PBEsol on HSE06 geometries gives the nitrogen-fluorine pair (N_O–F_O) in ferroelectric orthorhombic hafnium dioxide (charge -1, spin 1/2, on the O site with 3 Hf at a mean 2.10 Å and the O site with 4 Hf at a mean 2.18 Å, about C1 symmetry, nucleus: O with 4 Hf at 2.11 to 2.21 Å, 2.14 Å from the atom with the most spin) (remark: this charge is never the stable one; the electron may be partly the host's own) an isotropic part of the ¹⁷O hyperfine tensor of -5.11 MHz, an A_dip(¹⁷O) (A∥ = A_iso + 2A_dip) of -6.46 MHz, a quadrupolar coupling constant χ of oxygen-17 of 0.84 MHz and a spin density integrated over the atom's Voronoi cell of 0.087 electrons.

rev-vdW-DF2 predicts that the reaction HI* → H* + I* on Si-terminated NiSi2(111) precovered with 6.9 I per nm² (1.15 nm² cell) (remark: this method missed its lab check on clean surfaces' barriers) has a reverse activation barrier from the separately adsorbed products of 1.36 eV.

rev-vdW-DF2 gives CH3* on Ir(111) bearing 2.5 pre-adsorbed N,N′-dimethylacetamidinate (Me-amd) ligands per nm² (1.61 nm² cell, Me-amd: N,N'-dimethylacetamidinate) a nearest-neighbour C_ads–Ir_surf distance of 2.12 angstrom and an intra-adsorbate C–H bond length of 1.10 angstrom.

TASK gives near-interfacial O_i defect in an a-HfO2/a-SiO2 stack (2.1 Å into the amorphous HfO2 from interface 2, bonded to 1 Hf + 1 Si at charge 0, bonded to 2 Hf + 1 Si at charge -2) (remark: one site in one model; the defect moves or rebonds away from this site; its depth differs with its charge; the same calculation in HSE06 missed its lab check) a Hubbard U of the defect level, U_eff, with q = -1 as the middle charge state of -0.59 eV.

r2SCAN molecular dynamics gives the recoil ejection of Ru from the surface of O/Ru(0001) at a coverage of 1.3 atoms/nm² (kick along the outward normal to the Ru atom, which has 9 Ru-Ru and 1 Ru-O bonds to the surface and lies 1.09 Å below the highest atom, 0.76 nm² cell at 0 K, one trajectory after a recoil of 9.393 eV) a Ru kinetic energy perpendicular to the surface at 131.2 fs of 1.18 eV, a Ru kinetic energy perpendicular to the surface at 167.2 fs of 0.82 eV and a Ru kinetic energy perpendicular to the surface at 209.2 fs of 0.66 eV.

rev-vdW-DF2 predicts that TiBr4* + SiI3* → TiBr3* + SiBrI3* over Si-terminated C49 TiSi2(021), with the axes ordered a < c < b (remark: this method puts whole depositions too far uphill; an adsorbed state has a lower form, perhaps behind a barrier; the surface itself rearranges; an adsorbate has partly split) has a reaction energy for separately adsorbed reactants and products of 0.26 eV.

r2SCAN ΔSCF on r2SCAN+rVV10 geometries gives a surface N atom (bonded to 5 Ta, and to Ti of the adsorbate; 0.6 Å below the adsorbate-free surface's top heavy atom) beside intact adsorbed Ti(OiPr)4 on bare cubic TaN(100), distorted (coverage 0.65 per nm²) (remark: its lab check passed, but had no case like this; the thin slab distorts; the surface is metastable, as it has a lower form; the slab is probably too thin, so it may be 0.4 eV off) a N 1s core-level binding energy relative to EF (calibrated against one experimental peak) of 398.26 eV, a binding energy offset of the nitrogen 1s photoemission peak from the substrate's own peak of -0.16 eV, an initial-state contribution to the N 1s core-level shift relative to the substrate peak of -0.27 eV and a relaxation contribution to the N 1s chemical shift with respect to the substrate peak of 0.11 eV.

RPBE//r2SCAN+rVV10 predicts that the reaction Ga(NMe2)* + 2 F* → Ga vacancy + GaF2(NMe2)(g) at a top Ga atom (originally bonded to 6 F) on hexacoordinate site on the (01-12) face of GaF3 (2.01 nm² cell) (remark: not checked against measurements; a state may be metastable) has an E_des(etch product) of 1.45 eV.

HSE06-D3(BJ)//r2SCAN+rVV10 predicts that the etch step (*Ge)(*Si)(*SiH)GeH + H2O2(g) → (*Ge)(*SiH)GeH(OH) + *Si(OH) (H2O2 breaking the Ge-Si back bond) on Si0.5Ge0.5(100)-(2×1), with one H on each dimer atom (at the Ge that starts bonded to H at 1.54, Si at 2.40, Si at 2.46 and Ge at 2.44 Å, whose 2.40 Å bond breaks, 1.22 nm² cell) (remark: its k-points omit Γ, so the gap may be too wide; one random arrangement of the alloy) has a calculated thin-slab energy gap before the reaction step, taking surface states into account of 2.07 eV, a slab HOMO energy vs. vacuum before the reaction step of -5.26 eV, a lowest unoccupied level of the slab relative to the vacuum level before reaction of -3.19 eV, a calculated HOMO–LUMO gap of the thin slab after the step (including surface states, any gaseous product removed) of 2.11 eV, a highest occupied energy level of the slab relative to vacuum after the reaction step and removal of any gaseous product of -5.06 eV and a lowest unoccupied orbital energy ε_LUMO of the slab relative to E_vac (post-step, any volatile product removed) of -2.95 eV.

DD-RSH-CAM gives a molybdenum dopant on a lead site in galena (lead sulphide) (remark: this charge state isn't settled) a shortest Mo–S separation, defect charge +1 of 2.54 angstrom and a distance of the Mo atom from the lattice site, charge +1 of 0.03 angstrom.

optB88-vdW on rev-vdW-DF2 geometries gives an ordered monolayer of the phosphonic acid C6H6F9O3P (R-PO(OH)2 → RPO3H* + H*, R = 1H,1H,2H,2H-perfluorohexyl, H* on a surface anion) on pristine GaN(10-10) (2.03 molecules per nm², 1 per cell) (remark: this kind of calculation missed its lab check; such changes were mostly too negative; protons moved, so the layer isn't quite the equation's product) a WF shift vs. uncoated substrate (flat-band vacuum-level step) of 1.09 eV.

r2SCAN + harmonic transition-state theory gives helium interstitial migration in NbAl3 (niobium trialuminide) [I4/mmm, no. 139] (in the fastest direction, within the (001) plane, under 1 bar of He, as if the solution stayed dilute and no compound formed) (remark: not checked against measurements; one hop wasn't confirmed by a DFT saddle, so a barrier may be higher) a log₁₀ of the permeability Φ (atoms m⁻¹ s⁻¹) at 100 °C of -48.4, a log₁₀ of the permeability Φ (atoms m⁻¹ s⁻¹) at 400 °C of -19.5 and a log₁₀ of the permeability Φ (atoms m⁻¹ s⁻¹) at 800 °C of -6.1.

DFT-r2SCAN predicts that an O atom (bonded to 1 In and 2 Zn; 3.32 Å from the defect) at an O vacancy holding one H (charge -1; as H on metal; the missing O was bonded to 1 In and 2 Zn; nearest metals Zn at 1.6 Å, Zn at 1.8 Å, In at 1.8 Å, In at 2.8 Å and Zn at 2.8 Å) in a-InGaZnO (In:Ga:Zn = 1:1:4) (remark: not checked against measurements; a learned potential made the glass; metals trap two of the electrons, and in HSE06 such forms are almost never as stable as charge +1; without the cell's charged background, about 0.2 eV higher per unit of positive charge; with the core hole its sign may differ) has an O 1s XPS binding energy shift (initial-state approximation) referenced to the mean of all O sites in the defect-free film of -0.34 eV and an initial-state contribution to the O 1s binding energy shift, referenced to the same atom with no defect present of -0.09 eV.

CCSD(T)//ωB97X-D3(BJ) predicts that gaseous Mo(NtBu)F (name: (tert-butylimido)fluoromolybdenum) (remark: not checked against measurements; spin-contaminated) has a vertical ionization energy of 7.94 eV.

RPBE-D3(0) on r2SCAN+rVV10 geometries predicts that a single Ar atom on a freestanding 1H-MoSe2 monolayer with one Se vacancy in the top surface (remark: r2SCAN+rVV10 missed its lab check on the few such cases measured) has a physisorption adsorption energy at the upper-surface minimum, negative if favorable of -0.142 eV and an adsorption energy (in its physisorption well on the way out below, negative if bound) of -0.093 eV.

PBE0-D3(BJ)/SMD//B3LYP-D4 gives H3PO4-induced splitting of Si(OH)3-OSi(OSiH3)3 (SiO2 model cluster) at its Si–O bond under aqueous conditions (3 further explicit waters, etchant at 1 mol/L, associative path) (remark: this method missed its lab check; the change with temperature is unreliable) a log₁₀(k_TST/s⁻¹) per bond (80 °C, [etchant] = 1 M) of 0.6 and a log₁₀(k_TST/s⁻¹) per bond (160 °C, [etchant] = 1 M) of 0.8.

DFT (LDA) predicts that (Sr, Hf)-codoped AlN in the rocksalt structure (8.33% and 8.33% of cation sites, respectively) (stress-free, one quasi-random Al40Sr4Hf4N48 cell) (remark: the same calculation in r2SCAN+rVV10 missed its lab check) has an energy relative to the wurtzite-type (B4) structure of 278.0 meV per formula unit.

r2SCAN on HSE06 geometries gives the strontium-scandium pair (Sr_Hf–Sc_Hf) in HfZrO4 (hafnium zirconate) [Pc, no. 7] (polar orthorhombic phase, Hf and Zr in alternate (001) planes, charge 0, spin 1/2, about C1 symmetry, nucleus: O with 1 O at 2.08 Å, 2 Zr at 2.19 to 2.32 Å and 2 Hf at 2.20 to 2.25 Å, 2.08 Å from the atom with the most spin) (remark: a lower, rearranged state exists; in a test radical the isotropic part was over 25% off the all-electron value) an isotropic part of the ¹⁷O hyperfine tensor of -85.4 MHz and an A_dip(¹⁷O) (A∥ = A_iso + 2A_dip) of -56.7 MHz.

r2SCAN+rVV10 predicts that an In dangling bond (back-bonded to two P and one O) near the Al2O3/In-terminated InP(001) interface (0.4 Å into the InP from interface 2, the lower cation-terminated (001) face of InP against Al2O3, total charge 0, reaction: In-H + H2O → In-OH + H2) (remark: one path at one site in one model; an end point may not be fully relaxed; not checked against measurements) has an energy of the activated complex (ref. charge-neutral passivated site alone and free H2O) of 0.02 eV and an energy of the final state with respect to the neutral passivated site alone and a free H2O molecule of -1.21 eV.

DFT (LDA) predicts that (Mg, Mo)-codoped GaN in the rocksalt structure (25% and 8.33% of cation sites, respectively) (stress-free, one quasi-random Ga32Mg12Mo4N48 cell) (remark: the same calculation in HSE06 missed its lab check) has a calculated band gap (counting any defect levels) of 1.1 eV.

transition-state theory with Eckart tunneling on PW6B95-D3(BJ)//ωB97X-D3(BJ) predicts that the gas-phase protolysis WCl5I + HI → WCl4I2 + HCl (remark: the same calculation in ωB97M-V missed its lab check on rates) has a log₁₀ of the rate coefficient in cm³ molecule⁻¹ s⁻¹ at 100 °C in the high-pressure limit of -29.1, a log₁₀ of the rate coefficient in cm³ molecule⁻¹ s⁻¹ at 200 °C in the high-pressure limit of -25.7, a log₁₀ of the rate coefficient in cm³ molecule⁻¹ s⁻¹ at 300 °C in the high-pressure limit of -23.5 and a log₁₀ of the rate coefficient in cm³ molecule⁻¹ s⁻¹ at 400 °C in the high-pressure limit of -21.9.

DD-r2SCAN predicts that Mg on Si's site next to O on C's site in 4H-SiC [P63mc] (in its lowest form at each charge) (remark: not checked against measurements) has a relaxation volume of the defect with charge 0 of 4.1 Å³, a strain derivative of the formation energy in charge state 0 under tensile biaxial strain in the (001) plane of -134 meV/%, a strain sensitivity of the defect formation energy under [100] uniaxial tensile stress, signed minimum over orientations (q = 0) of -56 meV/% and a dE_f/dε for uniaxial stress ∥ [100] (ε > 0 in tension, q = 0, max. over orientations) of -47 meV/%.

r2SCAN+rVV10//rev-vdW-DF2 gives CH2C(CH2)NC at Ni-terminated Ni2Si(100) (δ phase, b < a < c axis convention) precovered by 7.6 Si per nm² (1.05 nm² cell) (remark: the same calculation in rev-vdW-DF2 missed its lab check on clean surfaces) a ΔEf (vs. CH4(g), NH3(g), H2(g)) of 5.84 eV and a coverage-induced change in adsorption energy from the clean surface (positive if weaker) of 0.47 eV.

rev-vdW-DF2 gives the band of the O-H stretch of hydrogen-bonded OH bonded to Ga and In (the lower in wavenumber of 2 such; one mode per cell) at the reacting site before the step O-H* + O-WF5* → (O)2WF4* + HF (earlier: WF6 binds at O-H and loses F as HF) on amorphous InGaZnO4 surface with 6.9 OH groups per nm² (1.2 nm² cell) (remark: such values missed their lab check in r2SCAN+rVV10; one small patch, and a learned potential made the glass) a harmonic frequency of 3100 1/cm.